{"compound": "tantalum pentoxide(010)", "space_group": "Pmmn, orthorhombic", "system": "film 19.5 angstroms in thickness", "method": "r2SCAN", "ionization potential [eV]": 5.86}